First-principles data

Calculations on an O atom (bonded to 1 Ga and 2 Zn; 2.48 Å from the defect) at interstitial H (charge +1; as a hydroxyl; nearest metals Ga at 2.4 Å, In at 2.6 Å, In at 2.8 Å, Zn at 2.9 Å and Ga at 3.1 Å) in amorphous InGaZnO4 (cooled at 270 K/ps) with DFT (r2SCAN) (remark: not checked against measurements; a learned potential made the glass; without the cell's charged background, about 0.2 eV higher per unit of positive charge; with the core hole its sign may differ) yield an O 1s binding energy shift in the initial-state approximation, relative to the O mean in the pristine film of -0.73 eV and an O 1s binding energy shift without final-state effects, relative to the same atom in the absence of the defect of 0.07 eV.